Calculated properties

At the r2SCAN level, CuAu-type copper indium selenide (+3% uniaxial strain along [001]) shows an energy relative to the unstrained structure of 2.503 meV per atom and a uniaxial stress (tension positive) of 1.214 GPa.
According to PBEsol, InAlO₃ [R3m] (-3% biaxial strain in the (11-20) plane) has an energy relative to the unstrained structure of 19.07 meV per atom and an average in-plane stress (tensile positive) of -8.921 GPa.
At the MACE-MPA-0+D3(BJ) (machine-learned potential) level, Cs₂PbSnBr₆ [Fm3̄m] (-0.8% uniaxial strain along [001]) shows an energy relative to the unstrained structure of 0.369 meV per atom and a uniaxial stress (tension positive) of -0.369 GPa.
According to PBE, TiSn₃S₇Te [R3m] (+1.5% biaxial strain in the (0001) plane) has an energy relative to the unstrained structure of 2.039 meV per atom and an average in-plane stress (tensile positive) of 0.918 GPa.